formula & space group & system & theory & remark & result \\
\hline
AgCu₂TiS₄ & I4̄2m, No. 121 & phosphorus dopant on a sulfur site (PS), 1-in-16 replacement & HSE06 hybrid DFT & - & energy of substitution 0.6 eV \\
Fe₅Co & P1̄, No. 2 & - & r2SCAN meta-GGA & - & aggregate compressional wave velocity VP 6.121 km/s; polycrystalline transverse sound velocity 3.294 km/s; Debye temperature (elastic) 484.4 K \\
zirconium diselenide & Pca2₁, No. 29 & - & r2SCAN meta-GGA & - & hole conductivity effective mass (directional harmonic mean) 0.322 m0 \\
Co₇Cu & Imm2, No. 44 & - & MACE-MPA-0 (machine-learned potential) & - & enthalpy of formation 0.1 eV per atom \\
Cs₂PbZn₂S₄ & C2/m, No. 12 & tellurium dopant on a sulfur site (TeS) (3-fold site), 1-in-12 replacement & HSE06 hybrid DFT & doubtful: it includes the strain energy of another functional's geometry & energy of substitution 0.6 eV \\
Ba₂Pt₆AlP & R3̄m, No. 166 & - & DFT (PBEsol) & - & mean density of states in a window of roughly ±0.4 eV centred on EF 0.380 states/eV per atom \\
In₆GaTe₄Se₃ & Cm, No. 8 & neutral vacant indium site (VIn) (site 3 of 6), 42 atoms/cell & optB88-vdW & - & mean density of states in a window of roughly ±0.4 eV centred on EF 0.367 states/eV per atom \\
SrCuAs & P6̄m2, No. 187 & - & PET-OMat-S (machine-learned potential) & - & enthalpy of formation -0.8 eV per atom \\
(010)-oriented TiIrGe surface & Pnma, No. 62 & slab thickness = 3.9 Å & PET-MAD-S 1.6 (machine-learned potential) & - & surface energy 1.8 J/m² \\
orthorhombic silicon diselenide & - & ruthenium dopant on a silicon site (RuSi), 1-in-12 replacement & r2SCAN meta-GGA & - & net spin magnetic moment per cell 2 Bohr magnetons; largest local magnetic moment (spin contribution) 1.148 Bohr magnetons \\
(010)-oriented K₂CdSbH surface & P2₁/m, No. 11 & slab thickness = 9.6 Å & PET-OMAD-S (machine-learned potential) & - & surface energy 0.3 J/m² \\
Cs2NaFeCl6 double perovskite & Fm-3m & (110) surface, 10.9 Å film & r2SCAN meta-GGA & - & net magnetization 0.5 μ_B/atom \\
PtAu2Zn & P4mm & Mg substituting for Zn, 1 in 8 & DFT (PBEsol) & - & mean density of states in a window of roughly ±0.4 eV centred on EF 0.310 states/eV per atom \\
Sr₃Al₂P₄ & C2/c, No. 15 & - & DD-r2SCANH & - & theoretical max. energy gap near EF 2.276 eV; theoretical energy gap between occupied and unoccupied states 2.276 eV \\
(010)-oriented RbHg₂InTe₄ surface & I222, No. 23 & slab thickness = 8.8 Å & mTASK & - & electron affinity (EA) 2.9 eV \\
(100)-oriented Na₂PdH₄ surface & I4/mmm, No. 139 & slab thickness = 13.1 Å & DFT (PBEsol) & - & ionization energy 5.7 eV \\
RuCo2PtAl4 & R-3m & neutral Ru-on-Pt antisite, 32-atom cell & r2SCAN meta-GGA & - & mean density of states in a window of roughly ±0.4 eV centred on EF 0.257 states/eV per atom \\
MgHg₂Te₃ & Imm2, No. 44 & beryllium dopant on a magnesium site (BeMg), 1-in-5 replacement & BEEF-vdW & doubtful: it includes the strain energy of another functional's geometry & energy of substitution 1.3 eV \\
Ti₂ZrMoC₄ & R3m, No. 160 & - & PET-OMAD-S (machine-learned potential) & - & mean atomic volume 11 Å³/atom \\
silicon phosphide & R3m, No. 160 & - & rVV10 & doubtful: the gap is so narrow that the bands may be inverted & hole conductivity effective mass (directional harmonic mean) 0.376 m0 \\
Fe₃Pt₂ & - & (001)-cut slab, ~9 Å slab cut parallel to {100} of the cubic parent structure, with Mn occupying the outermost Fe sites & r2SCAN meta-GGA & - & work function 4.2 eV \\
In₇GaP₈ & Cm, No. 8 & sulfur dopant on a phosphorus site (SP) (site 5 of 8), 1-in-16 replacement & r2SCAN meta-GGA & - & energy of substitution 0.2 eV \\
Ti₃SiC & Cmcm, No. 63 & molybdenum dopant on a titanium site (MoTi) (14-fold site), 1-in-18 replacement & N12 & - & mean density of states in a window of roughly ±0.4 eV centred on EF 0.609 states/eV per atom \\
Cd₆SSe₃Te₂ & Pm, No. 6 & antimony dopant on a tellurium site (SbTe) (site 1 of 2), 1-in-8 replacement & r2SCAN meta-GGA & - & a-axis length 7.596 Å; b 4.396 Å; lattice constant c 10.86 Å; average distance from the impurity site to the 4 nearest atoms 2.746 Å; change in cell volume per atom -0.142 % \\